Simulation summary

formula	symmetry	experiment	theory	result
tetragonal tungsten silicide	I4/mmm	-	DFT-r2SCAN	imaginary dielectric function ε2 (interband only) at 0.5 eV 1.7; imaginary dielectric function ε2 (interband only) at 0.75 eV 1.7; imaginary dielectric function ε2 (interband only) at 1 eV 2.2; imaginary dielectric function ε2 (interband only) at 1.25 eV 3.1; imaginary dielectric function ε2 (interband only) at 1.5 eV 5.7; imaginary dielectric function ε2 (interband only) at 2 eV 7.3
V4KO8	C2/m	-	r2SCAN+U shifted to the HSE06 gap	calculated absorption onset relative to the band gap 0.24 eV; E_onset (direct absorption, α = 10/μm) 1.71 eV; α_direct at λ = 589 nm 19 per μm; photovoltaic efficiency limit of a 0.5 μm film from direct optical transitions 25.3 %
Y3HfAl8	R3m	-	DFT-r2SCAN	imaginary dielectric function ε2 (interband only) at 0.5 eV 36; imaginary dielectric function ε2 (interband only) at 0.75 eV 31; imaginary dielectric function ε2 (interband only) at 1 eV 29; imaginary dielectric function ε2 (interband only) at 1.25 eV 29; imaginary dielectric function ε2 (interband only) at 1.5 eV 37; imaginary dielectric function ε2 (interband only) at 2 eV 38
hexagonal tungsten bronze ferric fluoride	-	FeF3 (hexagonal): density = 3.52 g/cm³	r2SCAN+U	distance to the convex hull 16 meV/atom; D_calc 3.15 g cm⁻³
Ra2OsO6H	Cm	-	DFT-r2SCAN	me* at 20° from c 1.8 m0; electron effective mass along the b axis 2.1 m0; effective electron mass at 20° to the a* axis 3.1 m0
Ga3Pt4La2Sb	P-4m2	-	DFT-r2SCAN	worst-axis resistivity scaling figure of merit ρ0 × λ 74.1 ×10⁻¹⁶ Ω m²
C10H4N2S6	P-1	-	r2SCAN+rVV10	hole mass 29° off [10−1] 2.1 m0; hole mass 11° off [1−11] 4.5 m0; hole mass mh at 17° off the b-axis 6.2 m0
SrCoOSe	P63mc	-	DFT-r2SCAN	volume per atom 20.0 Å³ per atom